With GGA-PBEsol, we obtain for GeSi3O8 [P312] a relative energy E$_{rel}$ (reference: P3 ordering) of 0.071 meV/atom.